Computed values

## bixbyite indium(III) oxide (Ia-3), Ga replacing In, indium site of S6 point symmetry, charge q = +2, scattering from mobile carriers omitted, [defect] = 1 × 10²⁶ m⁻³
PBEsol (partly with r2SCAN force constants) + T-matrix and Boltzmann transport results
remark: the same calculation in r2SCAN missed its lab check on dopants that give free carriers; the defect's scattering is probably a little low; rough, as an atom is too loosely held to be harmonic
κL reduction at 300 K: 31 %
excess thermal resistivity at 300 K: 35 m K/kW

## Fe-doped monoclinic Hf0.5Zr0.5O2 (P21/c) with Fe on 6.25% of cation sites and charge-compensating vacancies on 1.56% of O sites, no applied stress, one SQS realization with cell contents Hf15Zr15Fe2O63
LDA results
remark: not checked against measurements
energy referenced to the polar Pca21 structure: -45.8 meV per formula unit

## bilayer of a-HfO2 on top of a-SiO2, O atom (bonded to 3 Hf at 2.08 to 2.13 Å; 2.1 Å from the defect's centre; 5.2 Å into the amorphous HfO2 from the interface) at an O vacancy (charge +2; 5.5 Å into the amorphous HfO2 from the interface) in a stack
PBEsol ΔSCF on HSE06 geometries results
remark: atoms' shifts narrowly missed their lab check; one small model of the interface
O 1s BE shift vs. the same atom without the defect: 0.46 eV
O 1s ΔBE, initial-state part (with defect minus without, same atom): 0.58 eV
final-state component of the O 1s CLS vs. the same atom in the defect-free cell: -0.12 eV

## reaction Al(CH3)3* → Al(CH3)2* + CH3* on Al/Ni-terminated NiAl(110) precovered with 1.2 acac per nm², 1.64 nm² cell, acac: acetylacetonate
rev-vdW-DF2 results
dTS(Al-C), breaking bond: 2.86 Å
rigid-slab imaginary frequency at the first-order saddle point, given as a positive number: 69 cm^-1
net atomic Bader charges summed over the adsorbate in the transition state: 0.07 e
zero-point energy correction to the forward activation energy: -0.04 eV

## the aqueous cleavage of the Si-Si bond of SiH2(OH)-SiF3 (a cluster model of silicon) by F⁻, 3 further explicit waters, etchant at 1 mol/L, associative path
ωB97M-V/C-PCM//B3LYP-D4 results
remark: this method missed its lab check
ΔG‡ at 25 °C (maximum rise in G from the reactants or any prior minimum): 23.6 kJ/mol
log10 of the per-bond transition state theory rate in s⁻¹ at 25 °C in 1 M etchant: 8.7

## polar o-phase (Pca21) ZrO2 (101) film with 8 layers of metal ions and vacuum on both sides, 1 HCl added per 37 Å² cell on each of the two surfaces, polar c axis, (+) and (−) faces those of the as-cut slab
PBEsol on r2SCAN+rVV10 geometries results
remark: not checked against measurements; the film left that phase as it relaxed, and what it became depends on the search; sensitive to the arrangement of H
vacuum-level shift on going from the negatively to the positively polarised face: 0.81 eV

## Au1 Li2 Sn2 (I4_1/amd), DFT-r2SCAN optimised crystal structure
r²SCAN results
ρ₀λ product along a (constant mean free path approximation): 16.9 ×10⁻¹⁶ Ω m²
ρ₀λ product along c (constant mean free path approximation): 24.6 ×10⁻¹⁶ Ω m²
resistivity times electron mean free path (same λ for all states, from the directional mean of the conductivity): 18.9 ×10⁻¹⁶ Ω m²

## substitutional F at the O site in a-InGaZnO with In:Ga:Zn = 2:1:2, O site originally coordinated by two Ga at 1.78 and 1.91 Å and one In at 2.15 Å
HISS results
remark: a learned potential made the glass; not checked against measurements; one site in one model
incorporation energy of ½F2 into the O vacancy (initial charge 0, final charge +1, Fermi energy at the CBM, negative if exothermic): -4.48 eV
incorporation energy of ½F2 into the O vacancy (initial charge +2, final charge +1, Fermi energy at the CBM, negative if exothermic): -4.82 eV

## gas-phase dissociation HfI(NMe2) → Hf(NMe2) + I
B2GP-PLYP-D3(BJ)//ωB97X-D3(BJ) results
remark: not checked against measurements; includes a large, rough spin-orbit shift
dissociation energy at 0 K: 3.84 eV

## a single Ru adatom at a B step (with a triangular microfacet), with Sn in every third site of its edge, of Ru(0001)
transition-state theory on PBEsol results
remark: the same calculation in r2SCAN+rVV10 missed its lab check on barriers; functionals disagree on its spin; the added element's arrangement is assumed; the prefactor is assumed, and may be tenfold off
exchange-mediated step-descent rate per path, 25 °C: 6.6e+07 s⁻¹
exchange-mediated step-descent rate per path, 100 °C: 5.9e+08 s⁻¹
exchange-mediated step-descent rate per path, 250 °C: 7.2e+09 s⁻¹
exchange-mediated step-descent rate per path, 400 °C: 2.9e+10 s⁻¹

## bare copper(111), reaction C3H7Cl2Si* + H2 → C3H8Cl2Si + H* at a full inhibitor layer of trichloro(propyl)silane (bound by Si(nPr)Cl3 → SiC3H7Cl2* + Cl*; 2.0 per nm²), 1.48 nm² surface unit cell
optB88-vdW//r2SCAN+rVV10 results
remark: r2SCAN+rVV10 missed its lab check on layers' densities and losses
transition-state level, with the zero of energy at the separated reactants: 0.77 eV
largest step barrier relative to a minimum on the path: 0.43 eV
energy of the adsorbed products relative to the separated reactants: 0.02 eV
ΔE, separated reactants → separated products: 1.02 eV
desorption energy of the gaseous by-product: 1.00 eV

## the gas-phase ligand exchange SiH3N(CH3)2 + SiCl4 → SiH2ClN(CH3)2 + SiHCl3
CCSD(T)//ωB97X-D3(BJ) results
remark: not checked against measurements
ΔH_rxn at 298 K: -27.8 kJ/mol

## Cl adatom overlayer on Co/Si-terminated CoSi(100), 1.17 nm² surface supercell
optB88-vdW//rev-vdW-DF2 results
remark: not checked against measurements
adsorbate formation energy averaged over the layer, 0.9 nm⁻², with the chemical potential set by Cl2(g): -2.04 eV
adsorbate formation energy averaged over the layer, 3.4 nm⁻², with the chemical potential set by Cl2(g): -2.05 eV
adsorbate formation energy averaged over the layer, 5.1 nm⁻², with the chemical potential set by Cl2(g): -2.03 eV
adsorbate formation energy averaged over the layer, 6.0 nm⁻², with the chemical potential set by Cl2(g): -1.92 eV
adsorbate formation energy averaged over the layer, 6.8 nm⁻², with the chemical potential set by Cl2(g): -1.85 eV

## single Ti_Al defect 4.0 Å beneath the Al-terminated Al3Ta(110) surface
rev-vdW-DF2 results
remark: this method missed its lab check on pure metals
E_sub (Ti replacing Al, solid Ti and Al as references): 0.26 eV

## the reaction SiCl* → Cl* + Si* on Ru/Si-terminated CsCl-type RuSi(110)
optB88-vdW//rev-vdW-DF2 results
remark: not checked against measurements
surface reaction energy ΔE, each adsorbate in its own cell: 0.72 eV

## β-ZrF4 (-111) facet, ligand transfer F* + Sn(acac)2 → acac* + SnF(acac), which hands acac to a top Zr atom (originally bonded to 6 F), surface unit cell of 1.80 nm²
r2SCAN+rVV10 results
ΔZPE of reaction (separated reactants → separated products): 0.00 eV

## surface-bound SiH2I on silicon-terminated CoSi2(111)
rev-vdW-DF2 results
remark: this method missed its lab check
formation energy taking SiH4(g), HI(g) and H2(g) as reference states: -1.80 eV

## Cu native-oxide surrogate, Cu2O(100) with 5.6 bridging OH per square nanometer, reaction [C4H9O3P]H* + Hf(NMe2)4 → [C4H9O3P]Hf(NMe2)3* + HNMe2 (Hf(NMe2)4 = tetrakis(dimethylamido)hafnium) at a full inhibitor layer of butylphosphonic acid (bound by BuPO3H2 + OH* → PC4H10O3* + H2O; 5.6 per nm²), less one molecule per cell,, 1.43 nm² surface unit cell
HSE06-D3(BJ)//r2SCAN+rVV10 results
remark: not checked against measurements; a higher saddle may lie on the way; a surface atom is drawn up, over an unknown barrier; includes a rearrangement of the surface; the reference layer relaxed to a lower form; the top may be a constrained point on the way into the layer
transition-state level, with the zero of energy at the separated reactants: 2.20 eV

## Si–F bond scission via acid hydrolysis with H3O⁺(aq) in the post-halogen-etch silicon model cluster SiH(SiH3)2–F, adduct-free direct alternative to the lowest reaction path identified, at 1 M etchant with 3 more explicit waters
LC-ωPBE-D3(BJ)/SMD//B3LYP-D4 results
remark: this method missed its lab check; rough, as a constrained structure stands in for a saddle; probably too high, as the hydronium must stay beside the bond
ΔG‡ at 25 °C (maximum rise in G from the reactants or any prior minimum): 94.6 kJ/mol

## gas-phase Mo(C6H6)(CO) fragmentation yielding Mo(C6H6) and CO
B2GP-PLYP-D3(BJ)//ωB97X-D3(BJ) results
remark: not checked against measurements
dissociation energy at 0 K: 2.15 eV

## polar Pca2₁ HfO2 containing Sc on 18.8% of cation sites together with compensating O-site vacancies on 4.69% of O sites, zero stress, single Hf26Sc6O61 SQS, single domain, axis 1 ∥ long axis, axis 3 ∥ P (fluorite reference)
r2SCAN+rVV10 results
remark: the polar phase is strongly distorted; a more distorted form of the stress-free polar phase is lower
frozen-ion elastic constant C33: 461 GPa

## cyclo[C(CH2CH3)CH2CH2CH2CHCH](ads) on Mo(110)
RPBE//rev-vdW-DF2 results
remark: the same calculation in rev-vdW-DF2 missed its lab check
formation energy relative to CH4(g) and H2(g): 7.96 eV

## a 2-atom Al cluster on bare tetragonal W2N(001), of the β-Mo2N type, lowest form found, unreacted with the surface
GGA-PBEsol results
remark: the same calculation in r2SCAN+rVV10 missed its lab check; the surface is metastable, as it has a lower form
Eb/n relative to isolated adatoms (positive = attractive): -0.12 eV
energy to remove one atom from the cluster as an isolated adatom: -0.25 eV
formation energy per atom with respect to bulk metal: -0.57 eV
cluster binding energy per atom with respect to atoms in vacuum (> 0 if bound): 4.38 eV

## amorphous Al2O3 with 7.2 OH per nm², reaction O-H* + Ti(NMe2)4 → O-Ti(NMe2)3* + HNMe2 (Ti(NMe2)4 = tetrakis(dimethylamido)titanium), 1.11 nm² cell
optB88-vdW//r2SCAN+rVV10 results
remark: not checked against measurements; one patch of a glass that a learned potential made; other bonds change too; the gaseous product is hardly bound there; the slab has a lower form
energy of the adsorbed products relative to the separated reactants: -1.60 eV

## amorphous InGaZnO4 (cooled at 270 K/ps), In atom (bonded to 5 O; 3.32 Å from the defect) at an O vacancy holding one H (charge -1; as H on metal; the missing O was bonded to 2 In and 1 Ga; nearest metals Zn at 1.7 Å, In at 2.0 Å, In at 2.5 Å, Zn at 3.0 Å and Ga at 3.5 Å)
r²SCAN results
remark: such values missed their lab check, which had only other elements; a learned potential made the glass; it may ionize in a larger cell; metals trap two of the electrons, and in HSE06 such forms are almost never as stable as charge +1
indium-115 quadrupolar coupling C_Q: 222 MHz
EFG asymmetry parameter η: 0.62

## bare TiN(100) surface, MoCl5 adsorbed on a full inhibitor layer of acetic acid (bound by AcOH → C2H3O2* + ½ H2; 5.6 per nm²), 1.78 nm² surface unit cell
rev-vdW-DF2//r2SCAN+rVV10 results
remark: not checked against measurements; the adsorbed precursor is ionized, so this holds only at about one per cell
E_ads of the molecule (negative = bound): -1.46 eV

## atomic F adsorbed on Si(111), with one CH3 on each top Si atom, areal density of adsorbates: 0.87 nm⁻²
HSE06-D3//r2SCAN+rVV10 results
remark: not checked against measurements; a bond of the surface opens
Ead (negative values indicate attraction to the surface): -2.69 eV
adsorption energy per half F2 molecule consumed, free F2 as reference: -1.92 eV

## amorphous SiO2 with 4.1 OH/nm², Hf(NO3)4 adsorbed on a full inhibitor layer of bis(dimethylamino)dimethylsilane (bound by SiMe2(NMe2)2 + H* → SiC4H12N* + C2H7N; 2.1 per nm²), less one molecule per cell,, 1.45 nm² surface unit cell
optB88-vdW//r2SCAN+rVV10 results
remark: not checked against measurements; one patch of a glass that a learned potential made; the reference layer relaxed to a lower form; the slab has a lower form
E_ads of the molecule (negative = bound): -1.10 eV

## the reaction Al(CH3)ClI* → AlClI* + CH3* on Al3Sc(111)
non-spin-polarized r2SCAN+rVV10//rev-vdW-DF2 in VASP results
remark: the same calculation in rev-vdW-DF2 missed its lab check; these minima needn't be the lowest
intrinsic forward barrier from the minimum immediately before the transition state: 0.708 eV
Ea,rev from the local minimum directly following the TS: 0.580 eV

## gas-phase dissociation SiMe3Br → SiMe2Br + CH3
PBE0-D3(BJ)//ωB97X-D3(BJ) results
remark: not checked against measurements
dissociation energy at 0 K: 3.77 eV

## acid-base equilibrium Cu(C3H4N2)(H2O)3⁺ = Cu(C3H4N2)(OH)⁰ + 2 H2O + H⁺ in aqueous medium, ligand, in any protonation state: pyrazole
ωB97M-V/SMD//B3LYP-D4 with 12 explicit outer waters plus a DLPNO-CCSD(T) correction found without them results
remark: the same calculation in ωB97M-V/SMD missed its lab check; the method's mean absolute error on like measurements is 1.9 log units
ionisation constant pKa at 25 °C: 6.8

## amorphous TiO2 network, one Ar atom, at the limiting aperture of a single model cell, centered 1.16 Å from the closest atom of the undeformed glass, with a nearest contact of 2.50 Å from diffusant Ar to network Ti
PBE0-D3(BJ) on r2SCAN+rVV10 geometries results
remark: not checked against measurements; a learned potential made the glass; bonds of the glass change; the gas only turns or shifts at the saddle; the barrier is only a lower bound for its path; a lower path may be missing
activation energy for permeation, from the gas phase to the top of the easiest path through the glass: 4.26 eV
diffusion energy barrier ΔE_diff (top of the easiest pathway through the glass, with the lowest-energy site as zero): 3.38 eV